First-principles data

- rhombohedral CoPtSi$_{4}$ (R$\bar{3}$m), on the lattice of CoNiSi4: GGA-PBEsol DOS within ~0.4 eV of E$_{F}$ 0.177 states/eV per atom
- orthorhombic WGeSi (Amm2), -1% uniaxial strain along [010]: LAK (remark: doubtful) DOS within ~0.4 eV of E$_{F}$ 0.120 states/eV per atom